* cubic YPd₃(110)/tetragonal AlInAs₂(100) [zincblende (110)]: r²SCAN+rVV10 with HSE06 band edges (remark: this method failed a lab check: a barrier's change between two metals on one substrate) Schottky barrier to the conduction band 0.74 eV, Schottky barrier to the valence band 0.66 eV
* Pd3Sn on Si(110): r²SCAN with HSE06 band edges (remark: this method failed its lab check) Schottky barrier to the conduction band 0.58 eV, Schottky barrier to the valence band 0.54 eV